- monoclinic AlB3PNAs2 [Cm]: PET-MAD-S 1.6 (machine-learned potential) (remark: doubtful: the cell and its end members may not have kept one structure) energy relative to the composition-weighted average of AlB3P2As2 and AlB3N2As2 in their Cmm2 forms 69.40 meV/atom